DFT results

r²SCAN+U gives monoclinic lithium manganese oxide (LiMn2O4) (space group C2/m) a second-order elastic constant C46 of 21.1 GPa.
r²SCAN+rVV10 gives monoclinic FeTaTe3 (space group P2_1/m) a second-order elastic constant C11 of 37.4 GPa, a second-order elastic constant C12 of 10.5 GPa, a second-order elastic constant C13 of 16.6 GPa, a second-order elastic constant C22 of 85.0 GPa, a second-order elastic constant C23 of 16.9 GPa and a second-order elastic constant C33 of 87.8 GPa.
DFT (r2SCAN) gives tetragonal LaSc5Ru4 (space group P4/mmm) a second-order elastic constant C11 of 208 GPa, a second-order elastic constant C12 of 53.5 GPa, a second-order elastic constant C13 of 47.1 GPa, a second-order elastic constant C33 of 133 GPa, a second-order elastic constant C44 of 29.5 GPa and a second-order elastic constant C66 of 29.7 GPa.
DFT (r2SCAN) gives hexagonal cadmium oxide (CdO) (space group P6_3/m) a second-order elastic constant C11 of 95.2 GPa, a second-order elastic constant C12 of 67.1 GPa, a second-order elastic constant C13 of 80.1 GPa, a second-order elastic constant C33 of 114 GPa and a second-order elastic constant C44 of 10.4 GPa.
DFT (r2SCAN) gives monoclinic Ca2Mn2P2N (space group C2/m) a second-order elastic constant C11 of 139 GPa, a second-order elastic constant C12 of 31.6 GPa, a second-order elastic constant C13 of 31.7 GPa, a second-order elastic constant C22 of 142 GPa, a second-order elastic constant C23 of 52.1 GPa and a second-order elastic constant C33 of 123 GPa.
r²SCAN+U predicts that Co2F5 (space group Cc) has a second-order elastic constant C44 of 35.5 GPa, a second-order elastic constant C55 of 33.3 GPa, a second-order elastic constant C66 of 27.8 GPa, a second-order elastic constant C15 of 3.6 GPa, a second-order elastic constant C25 of 0.6 GPa and a second-order elastic constant C35 of 3.7 GPa.
DFT (r2SCAN) gives hexagonal Sc3MnAl3Si2 (space group P-62m) a second-order elastic constant C11 of 191 GPa, a second-order elastic constant C12 of 39.2 GPa, a second-order elastic constant C13 of 71.1 GPa, a second-order elastic constant C33 of 175 GPa and a second-order elastic constant C44 of 98.0 GPa.
DFT (r2SCAN) gives orthorhombic Y4Ni3Si (space group Pmm2) a second-order elastic constant C11 of 110 GPa, a second-order elastic constant C12 of 65.0 GPa, a second-order elastic constant C13 of 66.8 GPa, a second-order elastic constant C22 of 117 GPa, a second-order elastic constant C23 of 71.0 GPa and a second-order elastic constant C33 of 93.4 GPa.
r²SCAN+U gives trigonal LaCr(PO4)2 (space group P-3) a second-order elastic constant C15 of -2.8 GPa.
DFT (r2SCAN) gives monoclinic Sr2SiS8O28 (space group P2_1/c) a second-order elastic constant C11 of 42.6 GPa, a second-order elastic constant C12 of 14.1 GPa, a second-order elastic constant C13 of 11.5 GPa, a second-order elastic constant C22 of 45.5 GPa, a second-order elastic constant C23 of 17.0 GPa and a second-order elastic constant C33 of 44.5 GPa.
r²SCAN+rVV10 predicts that monoclinic La4GeAsSe2 (space group P2/m) has a second-order elastic constant C46 of 20.3 GPa.
DFT (r2SCAN) predicts that rhombohedral Fe2As3 (space group R-3c) has a second-order elastic constant C11 of 185 GPa, a second-order elastic constant C12 of 59.2 GPa, a second-order elastic constant C13 of 67.9 GPa, a second-order elastic constant C33 of 161 GPa, a second-order elastic constant C44 of 91.1 GPa and a second-order elastic constant C14 of -19.5 GPa.
r²SCAN+rVV10 gives monoclinic C6H6CdCl2N4 (space group P2_1/c) a second-order elastic constant C11 of 27.4 GPa, a second-order elastic constant C12 of 11.7 GPa, a second-order elastic constant C13 of 12.6 GPa, a second-order elastic constant C22 of 54.1 GPa, a second-order elastic constant C23 of 13.4 GPa and a second-order elastic constant C33 of 25.6 GPa.
r²SCAN+rVV10 predicts that triclinic CaC2O4·3H2O (space group P-1) has a second-order elastic constant C45 of 1.4 GPa, a second-order elastic constant C46 of 2.4 GPa and a second-order elastic constant C56 of -6.0 GPa.
r²SCAN+U gives monoclinic NiSn2F6 (space group C2/c) (remark: elastically unstable) a second-order elastic constant C46 of -6.9 GPa.
DFT (r2SCAN) gives orthorhombic Mg5Sb (space group Cmmm) a second-order elastic constant C44 of 22.3 GPa, a second-order elastic constant C55 of 33.4 GPa and a second-order elastic constant C66 of 17.8 GPa.